First-principles data

Calculations on MnGa4O8 (space group C2/m) with r2SCAN+U shifted to the HSE06 gap yield a direct-transition absorption onset at α = 1 × 10⁴ cm⁻¹ of 3.53 eV, a theoretical onset–gap separation (E_onset − E_gap) of 0.26 eV, a direct-transition absorption onset at α = 10 × 10⁴ cm⁻¹ of 3.82 eV, a direct absorption coefficient at 589 nm of 0.00 per μm and a maximum theoretical PV efficiency for a 0.5-micrometer-thick absorber (direct absorption only) of 0.8 %.

Calculations on CdSbS2Cl (space group Pnma) with r2SCAN yield a B/G ratio of 2.03, a compressional wave velocity of 3.59 km s⁻¹, a shear-wave speed c_s of 1.96 km s⁻¹, a Debye sound velocity v_D of 2.19 km s⁻¹, a Θ_D of 226 K and a κ_L,min of 0.50 W/m·K.

With r2SCAN, we obtain for Ti4AgIn (space group Cmmm) an elastic constant C44 of 72.9 GPa, an elastic constant C55 of 93.1 GPa and an elastic constant C66 of 73.4 GPa.

Calculations on Na3OsBr8 (space group C222) with r2SCAN+rVV10 yield a Fermi-level density of states of 0.40 per eV per atom.

Calculations on Y6Sc2Ag (space group P42/mnm) with r2SCAN yield an Y 4d contribution to N(E_F) in states per eV per Y atom of 1.02, a Sc 3d contribution to N(E_F) in states per eV per Sc atom of 1.11 and an Ag 4d contribution to N(E_F) in states per eV per Ag atom of 0.12.

Calculations on C18H16CoN6O2S2 (space group P-1) with r2SCAN+rVV10 yield a rate of change of the band gap with pressure of -58.0 meV/GPa, a theoretical ∂E_g/∂(ln V) of 0.72 eV, a theoretical direct-gap volume deformation potential a_V of 0.36 eV, a d ln M/d ln V of -0.03 and a bulk modulus (K) of 12.4 GPa.

Calculations on SrInF5 (space group C2/c) with r2SCAN yield an electric field gradient (EFG) V_zz at strontium nuclei of -4.07 ×10²¹ V/m², an asymmetry parameter η of the Sr EFG tensor of 0.85, a magnitude of the Sr quadrupole coupling constant of 30.0 MHz, a maximum strontium nuclear quadrupole resonance (NQR) frequency of 4.69 MHz, an electric field gradient (EFG) V_zz at indium nuclei of 10.9 ×10²¹ V/m² and an asymmetry parameter η of the In EFG tensor of 0.79.

Calculations on CeAgGe (space group P63mc) with r2SCAN yield an occupation n_5d per Ce atom of 2.1, an occupied Ce 5d band center relative to the valence band maximum of -2.55 eV, an occupation n_4f per Ce atom of 1.2, an occupied Ce 4f band center relative to the valence band maximum of -0.51 eV, an occupation n_4d per Ag atom of 9.7 and an occupied Ag 4d band center relative to the valence band maximum of -5.40 eV.